Calculated properties

[HISS] wolframite-type magnesium molybdate, (001) slab, film thickness 4.9 Å: conduction band minimum below the vacuum level = 3.39 eV
[r2SCAN+D3(BJ)] WSnS₂Se₂ (No. 187), indium substituting for tin (In_Sn), 1 out of 4: substitution energy E_sub = -0.50 eV
[PBEsol] Nb₂ZrVB₃ (No. 8): cell volume per atom = 13.3 Å3/atom
[HSE06] Y4N2STeSe (Cm) (remark: doubtful: it includes the strain energy of another functional's geometry): E_f = -2.01 eV per atom
[r²SCAN] W₄Rh₅Zn (No. 123), (110) slab, film thickness 7.8 Å (remark: doubtful): DOS within ~0.2 eV of EF = 0.918 states/eV per atom
[PET-MAD-S 1.6 (machine-learned potential)] Zr₃IrRh₂Zn₃ (No. 157), neutral interstitial nitrogen atom (Nᵢ), 27-atom cell, chemical potentials of the pure elements: energy of formation = -1.08 eV
[PET-OMAD-S (machine-learned potential)] Y5InAl4 (P4/mmm), (110) surface, 7.6 Å film: E_surf = 1.16 J/m^2
[HSE06] SrPSe₃ (No. 14), (110) slab, film thickness 9.2 Å: conduction band minimum below the vacuum level = 4.89 eV
[r²SCAN] Al₃As₂Sb (No. 31), (100) slab, film thickness 12.4 Å: E_surf = 0.72 J/m^2
[PBEsol] Rh₈Co (No. 139) (remark: not the ground state): E_f = 0.03 eV per atom
[PBEsol] MoCr4 (I4/m): DOS within ~0.2 eV of EF = 0.729 states/eV per atom, arithmetic mean of the Voigt and Reuss shear moduli = 120.6 GPa, isotropic Young's modulus in the Voigt–Reuss–Hill (VRH) scheme = 315.8 GPa, elastic tensor component C11 = 455.7 GPa, elastic tensor component C12 = 212.5 GPa, elastic tensor component C13 = 162.6 GPa
[r2SCAN+rVV10] MgSc₂Sn₂ (No. 127), (100) slab, film thickness 11.1 Å: DOS within ~0.2 eV of EF = 0.570 states/eV per atom